Compound & Theory & Remark & Segregation energy from the same defect in bulk MoSi2 (negative if bound) [eV] \\
\hline
diffusion of the pair of substitutional B and a vacancy on Si sites along the (211) twin boundary in C11b MoSi2 & PBEsol & not checked against measurements & -1.93 \\